compound & system & theory & remark & decadic logarithm of the forward rate coefficient in s⁻¹ at 200 °C & decadic logarithm of the forward rate coefficient in s⁻¹ at 300 °C & decadic logarithm of the forward rate coefficient in s⁻¹ at 400 °C \\
\hline
reaction Ru(C6H6)(tmm)* → Ru(cyclo[CCHCHCHCHCH])(tmm)* + H* on Ru(0001) precovered with 10.1 O per nm² & 1.59 nm² cell, tmm: trimethylenemethane & harmonic transition-state theory on RPBE//rev-vdW-DF2 & may be too fast, as any rise to the separated fragments isn't counted; the reactant is unbound in this method, so this means little & 2.6 & 4.4 & 5.8 \\
reaction Ir(MeCp)(chd)* → Ir(chd)* + (MeCp)* on Ir(211) precovered with 7.7 CO per nm² & 1.82 nm² cell, chd: 1,3-cyclohexadiene & harmonic transition-state theory on r2SCAN+rVV10//rev-vdW-DF2 & the same calculation in rev-vdW-DF2 missed its lab check on clean surfaces' barriers; an adsorbate's ring lies on the surface, and has nearly left its metal; may be too fast, as any rise to the separated fragments isn't counted & 11.9 & 12.2 & 12.3 \\